Computed values

Crystal; Case; Theory; Remark; Result
low-cristobalite SiO2(101) (single-silanol coverage: 4.9 nm⁻²); "band of the torsion of OH bonded to Si (mixed with the bend of OH bonded to Zr; one mode per cell) at the reacting site before the step Zr-O-H* + Hf(NMe2)4 → Zr-O-Hf(NMe2)3* + HNMe2 (earlier: ZrCl4 binds at O-H and loses Cl as HCl, then H2O replaces the grafted group's Cl with OH, releasing HCl (three times)), cell area 1.6 nm²"; r2SCAN+rVV10; not checked against measurements; out-of-plane IR intensity per cell 0.1 km/mol
silicon (100)-(2×1) surface with one NH2 group and one hydrogen atom per dimer and the groups lined up on one side of the row; "band of the wag of CH2 bonded to C and N (mixed with the umbrella of CH3 bonded to C; 3 modes per cell) at the reacting site after the step N-H* + Hf(NEtMe)4 → N-Hf(NEtMe)3* + HNEtMe, cell area 1.2 nm²"; DFT (PBEsol); "not checked against measurements; the product may have lower forms; rough, from few k-points"; in-plane infrared intensity I_x + I_y per cell 70 km/mol
β-phase Si3N4 (0001) surface with areal densities of 6.0 NH2/nm² and 6.0 NH/nm²; "band of the rock of NH2 bonded to Si (the lower in wavenumber of 2 such; one mode per cell) at the reacting site after the step Ru(chd)(CO)3 → Ru(chd)(CO)2* + CO (chd = 1,3-cyclohexadiene), cell area 1.5 nm²"; rev-vdW-DF2; "not checked against measurements; the product may have lower forms"; out-of-plane IR intensity per cell 1.1 km/mol
Mo(110) with no preadsorbed species; "band of the C-H stretch of CH3 bonded to two Mo and Pt (the 2nd highest in wavenumber of 3 such; one mode per cell) at the reacting site after the step Pt(MeCp)Me3 → Pt(MeCp)Me2* + Me*, cell area 1.1 nm²"; rev-vdW-DF2; "not checked against measurements; other bonds also changed, which the equation doesn't show; the product may have lower forms"; out-of-plane IR intensity per cell 0.4 km/mol
amorphous InGaZnO4 with 6.9 OH per nm²; band of the symmetric Mo-O stretch of O bonded to Mo (one mode per cell) at the reacting site after the step O-H* + MoO2Cl2 → O-MoO2Cl* + HCl, 1.2 nm² cell; DFT (PBEsol); "not checked against measurements; one small patch, and a learned potential made the glass; the product may have lower forms; rough, from few k-points"; in-plane infrared intensity I_x + I_y per cell 23 km/mol